crystal	space group	case	theory	remark	surface energy per unit area [J/m^2]	experimental value
ScInO3	R3c	(11-20) surface, 8.0 Å film	SCAN	doubtful: it includes the strain energy of another functional's geometry	1.52	-
trigonal CdHg2STe2(11-20)	P3m1, trigonal	6.8-Å-thick slab	GGA-PBE	-	0.14	-
t-ZrO2(1 0 0)	-	7.2-Å-thick slab	GGA-PBE	-	0.87	ZrO2 (tetragonal, P42/nmc): mean surface energy = 0.9 J/m² (nanostructure, surface enthalpy, nanocrystalline samples, area from XRD crystallite size, oxide melt solution calorimetry)
orthorhombic InAl2P2As(0 1 0)	Imm2, orthorhombic	12.0-Å-thick slab	GGA-PBEsol	-	0.98	-